First-principles data

When the reaction Sc(Cp)* → Sc(cyclo[CCHCHCHCH])* + H* on Al/Sc-terminated Al3Sc(111) precovered with 13.8 Al per nm² (1.16 nm² cell) is calculated with rev-vdW-DF2 (remark: this method missed its lab check on clean surfaces' barriers), the forward activation barrier from the adsorbed reactant is 1.63 eV and the ΔETS relative to the clean surface (gas-phase reference for both) is 0.76 eV. When Ru(EtCp)2 adsorbed on bare RuAl(110) (adsorbed as the whole molecule, 1.00 per square nanometre) is calculated with vdW-DF2 (remark: partly dissociated, with a bond stretched by over 18%; at best metastable, as a reacted form is lower in r2SCAN+rVV10), the d_min(Ru_ads-Al_surf) is 2.58 Å. When wz-AlN with V_N at the 180° DW on (21-30) (inversion domain boundary (IDB*) stepping via migration of its kinks, kink spacing 2½ cells, -2% biaxial strain normal to the polar axis, q = +1, 81 Å² of wall per defect) is calculated with r²SCAN+rVV10 (remark: not checked against measurements), the intrinsic domain-wall motion barrier (no defect) for the same wall area is 1.251 eV. We ran r²SCAN + harmonic transition-state theory on an extra H atom in amorphous WN (mean over cells, no tunneling) (remark: not checked against measurements; for H in metallic glasses such barriers are mostly above the measured ones; a learned potential made the glass; may be off by several orders of magnitude) and found that its base-10 logarithm of the diffusivity in m²/s at 25 °C is -31.9, its base-10 logarithm of the diffusivity in m²/s at 100 °C is -26.8 and its base-10 logarithm of the diffusivity in m²/s at 400 °C is -17.6. When the complex formed by a germanium-on-aluminum substitution and an aluminum vacancy in alpha-aluminum oxide (charge -1, spin 1/2, about C1 symmetry, nucleus: O with 4 Al at 1.87 to 2.02 Å, 2.5 Å from the atom with the most spin) is calculated with DFT-HSE06, the isotropic part of the ¹⁷O hyperfine tensor is -16.2 MHz, the electron–nuclear dipolar coupling constant T for ¹⁷O (A∥ = A_iso + 2T) is -18.1 MHz, the ¹⁷O quadrupole coupling constant is -1.09 MHz, the asymmetry of the EFG tensor is 0.83, the local spin population from Voronoi analysis is 0.101 electrons and the net s-electron spin within the atom's projector augmented-wave sphere is 0.003 electrons. We ran HSE06 on r²SCAN+rVV10 geometries on the perovskite modification of CaTiO3 (0% biaxial strain in the (111) film plane, Pnma symmetry) (remark: not checked against measurements; its symmetry isn't settled) and found that its calculated band gap is 3.93 eV. We ran r²SCAN+rVV10 on the reaction Ru(tmm)(CO)3 → Ru(tmm)(CO)2* + CO* (Ru(tmm)(CO)3 = tricarbonyl(trimethylenemethane)ruthenium) at a full inhibitor layer of trimethoxy(propyl)silane (bound by Si(nPr)(OMe)3 → SiC5H13O2* + CH3O*; 1.7 per nm²), less one molecule per cell, on TiN (100), bare (cell footprint 1.78 nm²) and found that its Bader charge on the reacting Ti atom in the transition state is 1.87 e, its Bader charge on the reacting Ru atom in the transition state is 0.69 e and its Bader charge on the reacting C atom in the transition state is 0.79 e. When the B step (close-packed, with a triangular microfacet) on the (111) surface of Ir (iridium) (Fm-3m) (obtained from the unreconstructed stepped (775) surface with single-layer steps and 14.9 Å terraces) is calculated with RPBE on rescaled PBEsol geometries (remark: the same calculation in r2SCAN+rVV10 missed its lab check), the step energy per repeat unit along the edge is 516 meV and the step formation energy β per unit length is 187.6 meV/Å.